Computed values

At the transition-state theory on optB88-vdW//r²SCAN+rVV10 level, the reaction O-[C5H13O2Si]* + Hf(OtBu)4 → O-Hf(OtBu)3* + [C5H13O2Si]OtBu (Hf(OtBu)4 = tetrakis(tert-butoxo)hafnium) at a full inhibitor layer of trimethoxy(propyl)silane (bound by Si(nPr)(OMe)3 + H* → SiC5H13O2* + CH4O; 2.8 per nm²), less one molecule per cell, on a-SiO₂ slab with 4.1 surface OH per nm² (1.45 nm² cell, gas at 10 Pa) (remark: not checked against measurements; an unconfirmed saddle; crowded by its periodic images; one patch of a glass that a learned potential made; the slab has a lower form; with estimated vibrations) shows a log10 of the rate constant of the reaction from the adsorbed state in s⁻¹ (250 °C) of -14.7.

According to transition-state theory on optB88-vdW//r²SCAN+rVV10, the reaction Ru(PhEt)(Et-chd) → Ru(PhEt)* + Et-chd* (Ru(PhEt)(Et-chd) = (1-ethyl-1,4-cyclohexadiene)(ethylbenzene)ruthenium) at a full inhibitor layer of butylphosphonic acid (bound by BuPO3H2 → PC4H10O3* + ½ H2; 5.6 per nm²), less one molecule per cell, on pristine TiN(100) (1.78 nm² cell, gas at 10 Pa) (remark: not checked against measurements; a surface atom is drawn up, over an unknown barrier; from a constrained structure, not a true saddle; its electronic state is in doubt; with estimated vibrations) has a log10 of the rate constant of the reaction from the adsorbed state in s⁻¹ (250 °C) of -67.8.

At the transition-state theory on optB88-vdW//r²SCAN+rVV10 level, the reaction Ru(chd)(CO)2* + H2 → Ru(chd)(CO)(H2)* + CO (with the co-reactant's H-H bond parted) on amorphous Si3N4 with 4.3 NH2 and 4.3 NH per nm², carrying the product of Ru(chd)(CO)3 → Ru(chd)(CO)2* + CO (1.16 nm² cell, gas at 10 Pa) (remark: not checked against measurements; a lower path may exist; its edge-sharing tetrahedra may be unusually reactive; one patch of a glass that a learned potential made; the slab has a lower form; with estimated vibrations) shows a log10 of the rate constant of the reaction from the adsorbed state in s⁻¹ (250 °C) of -4.6.

At the transition-state theory on rev-vdW-DF2//r²SCAN+rVV10 level, the reaction O-[C4H12NSi]* + MoCl5 → O-MoCl4* + [C4H12NSi]Cl at a full inhibitor layer of bis(dimethylamino)dimethylsilane (bound by SiMe2(NMe2)2 + H* → SiC4H12N* + C2H7N; 1.7 per nm²) on a-HfO₂ slab with 6.7 surface OH per nm² (1.19 nm² cell, gas at 10 Pa) (remark: not checked against measurements; an unconfirmed saddle; one patch of a glass that a learned potential made; other bonds change too; with estimated vibrations) shows a log10 of the rate constant of the reaction from the adsorbed state in s⁻¹ (400 °C) of 6.9.

According to transition-state theory on optB88-vdW//r²SCAN+rVV10, the reaction Ru(dmbd)(CO)3 → Ru(dmbd)(CO)2* + CO* (Ru(dmbd)(CO)3 = tricarbonyl(2,3-dimethylbutadiene)ruthenium) at a full inhibitor layer of acetic acid (bound by AcOH → C2H3O2* + ½ H2; 7.6 per nm²) on bare ruthenium(0001) (1.57 nm² cell, gas at 10 Pa) (remark: not checked against measurements; a surface atom is drawn up, over an unknown barrier; from a constrained structure, not a true saddle; other bonds change too; the inhibitors move aside, over an unknown barrier; the top may be a constrained point on the way into the layer; with estimated vibrations) has a log10 of the rate constant of the reaction from the adsorbed state in s⁻¹ (250 °C) of -37.5.

At the transition-state theory on optB88-vdW//r²SCAN+rVV10 level, the reaction Hf(NMe2)4 → Hf(NMe2)3* + NMe2* (Hf(NMe2)4 = tetrakis(dimethylamido)hafnium) at a full inhibitor layer of pyridine (bound by pyridine → C5H4N* + ½ H2; 4.7 per nm²), less one molecule per cell, on bare tungsten(110) (1.48 nm² cell, gas at 10 Pa) (remark: not checked against measurements; the inhibitors move aside, over an unknown barrier; with estimated vibrations) shows a log10 of the rate constant of the reaction from the adsorbed state in s⁻¹ (250 °C) of -20.0.

At the transition-state theory on rev-vdW-DF2//r²SCAN+rVV10 level, the reaction O-H* + Ru(dmbd)(CO)3 → O-Ru(CO)3(dmbd·H)* (Ru(dmbd)(CO)3 = tricarbonyl(2,3-dimethylbutadiene)ruthenium) on native oxide of Co metal (wurtzite CoO(0001) model, 5.7 bridging OH groups per nm²) (1.40 nm² cell, gas at 10 Pa) (remark: this method missed its lab check on sticking probabilities; a lower path may exist; this method nearly closes the oxide's gap; with estimated vibrations) shows a log10 of the rate constant of the reaction from the adsorbed state in s⁻¹ (250 °C) of -2.9.

According to transition-state theory on ωB97M-V//r²SCAN+rVV10, the reaction O-H* + AlMe2(OiPr) → O-AlMe(OiPr)* + CH4 (AlMe2(OiPr) = isopropoxodimethylaluminium) on a-Al₂O₃ slab with 7.2 surface OH per nm² (1.11 nm² cell, gas at 10 Pa) (remark: r2SCAN+rVV10 missed its lab check on sticking probabilities; includes a surface proton's move; one patch of a glass that a learned potential made; the slab has a lower form; with estimated vibrations) has a log10 of the rate constant of the reaction from the adsorbed state in s⁻¹ (250 °C) of 4.1.

At the transition-state theory on rev-vdW-DF2//r²SCAN+rVV10 level, the reaction Hf(NMe2)4 → Hf(NMe2)3* + NMe2* (Hf(NMe2)4 = tetrakis(dimethylamido)hafnium) on a-MoO₃ with 4.1 OH/nm² (Mo native oxide model) (1.46 nm² cell, gas at 10 Pa) (remark: this method missed its lab check on sticking probabilities; an electron probably moves on adsorption; from a constrained structure, not a true saddle; one patch of a glass that a learned potential made; with estimated vibrations) shows a log10 of the rate constant of the reaction from the adsorbed state in s⁻¹ (250 °C) of 5.5.

At the transition-state theory on rev-vdW-DF2//r²SCAN+rVV10 level, the reaction CoCp2 → Co(C5H5)* + C5H5* (CoCp2 = bis(cyclopentadienyl)cobalt) at a full inhibitor layer of aniline (bound by aniline → C6H6N* + ½ H2; 5.4 per nm²), less one molecule per cell, on bare Cu(111) (1.48 nm² cell, gas at 10 Pa) (remark: not checked against measurements; a surface atom is drawn up, over an unknown barrier; from a constrained structure, not a true saddle; with estimated vibrations) shows a log10 of the rate constant of the reaction from the adsorbed state in s⁻¹ (250 °C) of -27.3.